Calculated properties

When AuLaO<sub>2</sub> in Immm (T = 300 K) is calculated with r2SCAN, the cubic anharmonic force as a percentage of the harmonic force at classical thermal displacements is 18, the four-phonon percentage of the total scattering rate of heat-carrying phonons is 9 and the coherence contribution to lattice thermal conductivity in percent is 2.

We ran r2SCAN on chalcopyrite NaPN<sub>2</sub> in I-42d (T = 600 K) and found that its cubic anharmonic force as a percentage of the harmonic force at classical thermal displacements is 18, its four-phonon percentage of the total scattering rate of heat-carrying phonons is 13 and its coherence contribution to lattice thermal conductivity in percent is 8.

We ran r2SCAN on Ti<sub>2</sub>CN in P4/mmm (T = 600 K) and found that its cubic anharmonic force as a percentage of the harmonic force at classical thermal displacements is 14, its four-phonon percentage of the total scattering rate of heat-carrying phonons is 6 and its coherence contribution to lattice thermal conductivity in percent is 1.

When MnVO3 in P-1 (at 300 K) is calculated with r2SCAN+U, the cubic anharmonic force as a percentage of the harmonic force at classical thermal displacements is 16, the four-phonon percentage of the total scattering rate of heat-carrying phonons is 6 and the coherence contribution to lattice thermal conductivity in percent is 5.

We ran r2SCAN+rVV10 on CdZn2Te3 in Cc (at 300 K) and found that its cubic anharmonic force as a percentage of the harmonic force at classical thermal displacements is 22, its four-phonon percentage of the total scattering rate of heat-carrying phonons is 18 and its coherence contribution to lattice thermal conductivity in percent is 2.

We ran r2SCAN+U on ScFeBa<sub>2</sub>O<sub>6</sub> in Fm-3m (T = 300 K) and found that its cubic anharmonic force as a percentage of the harmonic force at classical thermal displacements is 15, its four-phonon percentage of the total scattering rate of heat-carrying phonons is 6 and its coherence contribution to lattice thermal conductivity in percent is 4.

We ran r2SCAN+rVV10 on Al<sub>2</sub>SrTe<sub>2</sub>Se<sub>2</sub> in Cccm (T = 300 K) and found that its cubic anharmonic force as a percentage of the harmonic force at classical thermal displacements is 18, its four-phonon percentage of the total scattering rate of heat-carrying phonons is 18 and its coherence contribution to lattice thermal conductivity in percent is 10.

When CuMn2(PO4)2 in P-1 (at 600 K) is calculated with r2SCAN+U, the cubic anharmonic force as a percentage of the harmonic force at classical thermal displacements is 20, the four-phonon percentage of the total scattering rate of heat-carrying phonons is 15 and the coherence contribution to lattice thermal conductivity in percent is 13.

We ran r2SCAN on pyrochlore Sn<sub>2</sub>Tm<sub>2</sub>O<sub>7</sub> (T = 300 K) and found that its cubic anharmonic force as a percentage of the harmonic force at classical thermal displacements is 13, its four-phonon percentage of the total scattering rate of heat-carrying phonons is 19 and its coherence contribution to lattice thermal conductivity in percent is 22.

When Ga<sub>2</sub>SiSe in I-42d (T = 300 K) is calculated with r2SCAN, the cubic anharmonic force as a percentage of the harmonic force at classical thermal displacements is 17, the four-phonon percentage of the total scattering rate of heat-carrying phonons is 9 and the coherence contribution to lattice thermal conductivity in percent is 1.

We ran r2SCAN+rVV10 on SnMgAg<sub>2</sub>Te<sub>4</sub> in I-42m (T = 300 K) and found that its cubic anharmonic force as a percentage of the harmonic force at classical thermal displacements is 24, its four-phonon percentage of the total scattering rate of heat-carrying phonons is 33 and its coherence contribution to lattice thermal conductivity in percent is 9.

We ran r2SCAN on ZnSnAsP in Cc (at 600 K) and found that its cubic anharmonic force as a percentage of the harmonic force at classical thermal displacements is 24, its four-phonon percentage of the total scattering rate of heat-carrying phonons is 17 and its coherence contribution to lattice thermal conductivity in percent is 1.

We ran r2SCAN on Pd<sub>2</sub>Gd<sub>2</sub>O<sub>5</sub> in P4<sub>2</sub>/m (T = 300 K) and found that its cubic anharmonic force as a percentage of the harmonic force at classical thermal displacements is 16, its four-phonon percentage of the total scattering rate of heat-carrying phonons is 6 and its coherence contribution to lattice thermal conductivity in percent is 5.

We ran r2SCAN on La<sub>2</sub>GeS<sub>5</sub> in P2<sub>1</sub>/c (T = 600 K) and found that its cubic anharmonic force as a percentage of the harmonic force at classical thermal displacements is 25, its four-phonon percentage of the total scattering rate of heat-carrying phonons is 10 and its coherence contribution to lattice thermal conductivity in percent is 28.

When Al<sub>3</sub>Ru<sub>2</sub> in I4/mmm (T = 300 K) is calculated with r2SCAN, the cubic anharmonic force as a percentage of the harmonic force at classical thermal displacements is 13, the four-phonon percentage of the total scattering rate of heat-carrying phonons is 4 and the coherence contribution to lattice thermal conductivity in percent is 1.

We ran r2SCAN on ZnSiAs2 in R3m (at 600 K) and found that its cubic anharmonic force as a percentage of the harmonic force at classical thermal displacements is 25, its four-phonon percentage of the total scattering rate of heat-carrying phonons is 19 and its coherence contribution to lattice thermal conductivity in percent is 1.

We ran r2SCAN on spinel Rh<sub>2</sub>MgO<sub>4</sub> (T = 600 K) and found that its cubic anharmonic force as a percentage of the harmonic force at classical thermal displacements is 20, its four-phonon percentage of the total scattering rate of heat-carrying phonons is 6 and its coherence contribution to lattice thermal conductivity in percent is 2.

When Mn<sub>2</sub>HPO<sub>3</sub>F<sub>2</sub> in Pnma (T = 300 K) is calculated with r2SCAN+U, the cubic anharmonic force as a percentage of the harmonic force at classical thermal displacements is 16, the four-phonon percentage of the total scattering rate of heat-carrying phonons is 9 and the coherence contribution to lattice thermal conductivity in percent is 15.

We ran r2SCAN on InPO<sub>4</sub> in Pnma (T = 600 K) and found that its cubic anharmonic force as a percentage of the harmonic force at classical thermal displacements is 18, its four-phonon percentage of the total scattering rate of heat-carrying phonons is 17 and its coherence contribution to lattice thermal conductivity in percent is 22.

We ran r2SCAN on GaInZn<sub>2</sub>O<sub>5</sub> in P6<sub>3</sub>/mmc (T = 600 K) and found that its cubic anharmonic force as a percentage of the harmonic force at classical thermal displacements is 24, its four-phonon percentage of the total scattering rate of heat-carrying phonons is 12 and its coherence contribution to lattice thermal conductivity in percent is 4.

We ran r2SCAN on Be<sub>2</sub>Na<sub>4</sub>K<sub>2</sub>O<sub>5</sub> in P4<sub>2</sub>/mnm (T = 300 K) and found that its cubic anharmonic force as a percentage of the harmonic force at classical thermal displacements is 19, its four-phonon percentage of the total scattering rate of heat-carrying phonons is 9 and its coherence contribution to lattice thermal conductivity in percent is 16.

We ran r2SCAN on Ag6GeO4(SeO4) in I41/amd (at 300 K) and found that its cubic anharmonic force as a percentage of the harmonic force at classical thermal displacements is 19, its four-phonon percentage of the total scattering rate of heat-carrying phonons is 20 and its coherence contribution to lattice thermal conductivity in percent is 36.

We ran r2SCAN on InAg<sub>2</sub>BSe<sub>4</sub> in I-4 (T = 300 K) and found that its cubic anharmonic force as a percentage of the harmonic force at classical thermal displacements is 20, its four-phonon percentage of the total scattering rate of heat-carrying phonons is 28 and its coherence contribution to lattice thermal conductivity in percent is 26.

We ran r2SCAN on KNa2BN2 in I4/mmm (at 300 K) and found that its cubic anharmonic force as a percentage of the harmonic force at classical thermal displacements is 20, its four-phonon percentage of the total scattering rate of heat-carrying phonons is 33 and its coherence contribution to lattice thermal conductivity in percent is 9.

When AlN in P4<sub>2</sub>/mnm (T = 600 K) is calculated with r2SCAN, the cubic anharmonic force as a percentage of the harmonic force at classical thermal displacements is 18, the four-phonon percentage of the total scattering rate of heat-carrying phonons is 5 and the coherence contribution to lattice thermal conductivity in percent is 0.00.

When ordered Cd<sub>0.5</sub>Zn<sub>0.5</sub>SiP<sub>2</sub> in I-4 (T = 600 K) is calculated with r2SCAN, the cubic anharmonic force as a percentage of the harmonic force at classical thermal displacements is 22, the four-phonon percentage of the total scattering rate of heat-carrying phonons is 14 and the coherence contribution to lattice thermal conductivity in percent is 2.

When Ga<sub>4</sub>Sr<sub>3</sub>O<sub>9</sub> in P-1 (T = 300 K) is calculated with r2SCAN, the cubic anharmonic force as a percentage of the harmonic force at classical thermal displacements is 17, the four-phonon percentage of the total scattering rate of heat-carrying phonons is 16 and the coherence contribution to lattice thermal conductivity in percent is 21.

When UBa<sub>2</sub>K<sub>3</sub>S<sub>6</sub> in C2/m (T = 300 K) is calculated with r2SCAN+rVV10, the cubic anharmonic force as a percentage of the harmonic force at classical thermal displacements is 20, the four-phonon percentage of the total scattering rate of heat-carrying phonons is 19 and the coherence contribution to lattice thermal conductivity in percent is 8.

We ran r2SCAN on LaCrS3 in Pnma (at 600 K) and found that its cubic anharmonic force as a percentage of the harmonic force at classical thermal displacements is 22, its four-phonon percentage of the total scattering rate of heat-carrying phonons is 9 and its coherence contribution to lattice thermal conductivity in percent is 10.

When low clinoenstatite MgSiO<sub>3</sub> (T = 600 K) is calculated with r2SCAN, the cubic anharmonic force as a percentage of the harmonic force at classical thermal displacements is 19, the four-phonon percentage of the total scattering rate of heat-carrying phonons is 12 and the coherence contribution to lattice thermal conductivity in percent is 24.

We ran r2SCAN+U on TaVO4 in P21/c (at 300 K) and found that its cubic anharmonic force as a percentage of the harmonic force at classical thermal displacements is 15, its four-phonon percentage of the total scattering rate of heat-carrying phonons is 8 and its coherence contribution to lattice thermal conductivity in percent is 4.

When Li<sub>8</sub>GeO<sub>6</sub> in P6<sub>3</sub>cm (T = 300 K) is calculated with r2SCAN, the cubic anharmonic force as a percentage of the harmonic force at classical thermal displacements is 21, the four-phonon percentage of the total scattering rate of heat-carrying phonons is 4 and the coherence contribution to lattice thermal conductivity in percent is 11.